Task: estimate the GLLB-SC result for a two-dimensional (2D) nanosheet of WS₂ (biaxial strain ε∥ = +1.2%).
Answer: calculated lowest direct bandgap 2.386 eV

Q: What does DFT (PBEsol) give for cubic Rb₂TlScBr₆ (#225) (external pressure of 8 GPa)?
A: The calculated lowest direct bandgap is 1.687 eV.

Task: estimate the PBE0@PBE result for SrC2-II (C2/c) (-3% uniaxial strain along [001]).
Answer: calculated lowest direct bandgap 4.623 eV

Task: estimate the HSE06@PBE result for orthorhombic HfZrO₄ (#59).
Answer: calculated lowest direct bandgap 6.273 eV

Q: What does hybrid DFT (HSE06) give for trigonal Sc₂AlN₃ (#164) (ε_[11̄00] = +2%, uniaxial)?
A: The calculated lowest direct bandgap is 3.074 eV.

Q: What does HSE06@PBE give for tetragonal Sr₂HfZrO₆ (#123)?
A: The calculated lowest direct bandgap is 5.377 eV.

Task: estimate the HSEsol result for trigonal GaAlN₂ (#156) (cell parameters taken from InAlN₂).
Answer: calculated lowest direct bandgap 2.585 eV

Task: estimate the PBE0 result for tetragonal AlVO₄ (#119).
Answer: calculated lowest direct bandgap 2.532 eV

Q: What does hybrid DFT (HSE06) give for trigonal In₂SSe₂ (#164) (under biaxial strain of -1% in the (0001) plane)?
A: The calculated lowest direct bandgap is 1.269 eV.

Task: estimate the MS2 result for a two-dimensional (2D) nanosheet of Zr₂Se₃S (biaxial strain ε∥ = +1.5%).
Answer: calculated lowest direct bandgap 1.072 eV

Q: What does GLLB-SC give for InAl2N3 (Cmc21) (+2% biaxial strain in the (001) plane, other dimensions held)?
A: The calculated lowest direct bandgap is 3.445 eV.

Task: estimate the DFT-LDA result for cubic LiBiHfTiO₆ (#216).
Answer: calculated lowest direct bandgap 1.280 eV